Calculated properties

When La₃Co₃Zn (space group Cmcm) is calculated with r²SCAN, the g(EF) is 0.68 per eV per atom.